Simulation summary

* the reaction O2* → 2 O* on Ru(0001) precovered with 1.9 acac per nm², 1.59 nm² cell, acac: acetylacetonate: RPBE//rev-vdW-DF2 (remark: no saddle, as the path falls straight to the products) peak energy of the proposed pathway relative to the adsorbed products at infinite separation 3.14 eV